Computed values

WC gives Hg$_2$Zn$_3$S$_2$Se$_3$ (space group Imm2, no. 44) (remark: doubtful: the gap is so narrow that the bands may be inverted) a conduction-band effective mass of 0.05 mₑ.
rVV10 gives Pb$_4$H$_6$Cl$_{10}$Si$_4$ (space group P$\bar{1}$, no. 2) (at 4.5 GPa) a conduction-band effective mass of 0.40 mₑ.
PBEsol+D3 predicts that SrLa$_2$S$_2$F$_4$ (space group I4/mmm, no. 139) has a conduction-band effective mass of 0.52 mₑ.
DFT (PBEsol) gives La2S2HF (space group P-6m2) a conduction-band effective mass of 0.43 mₑ.